- ZrHf2S4Te2 (C2/m, No. 12): r2SCAN+D3(BJ) V/N 26 Å³ per atom
- ordered Na0.75Li0.25S(11-20) (P-6m2, No. 187), 6.5 Å film: vdW-DF E_vac − E_VBM 4.1 eV
- WGeSi, (100)-oriented film, about 8 Å thick, with Sn for the outermost Ge: DFT-PBE electron work function 4.5 eV
- Au2PtIr(11-20) (P-6m2, No. 187), 4.1 Å film: DFT-PBE (remark: doubtful: it includes the strain energy of another functional's geometry) surface energy γ 1.5 J/m²